formula; system; theory; remark; electric quadrupole coupling constant C_Q of the O-17 nucleus [MHz]
amorphous InGaZnO4 quenched at 270 K/ps; O atom (bonded to 2 In, 1 Ga and 1 Zn at 1.89 to 2.21 Å), sample 8, generated by quenching, no defect introduced; r2SCAN with semicore states; "such values missed their lab check; a learned potential made the glass"; 2.82